formula; space group; case; functional; remark; nearest-neighbour La–N distance, charge state +2 [Å]; off-center displacement of La (charge state +2) [Å]; nearest-neighbour La–N distance, charge state +1 [Å]; off-center displacement of La (charge state +1) [Å]; nearest-neighbour La–N distance, charge state 0 [Å]; off-center displacement of La (charge state 0) [Å]
YAl3N4; Cm; La on Al's site, an ordered alloy, on the 2a site with 4 N neighbours at a mean 1.96 Å; DD-RSH-CAM; this charge state isn't settled; 2.29; 0.33; 2.30; 0.33; 2.32; 0.04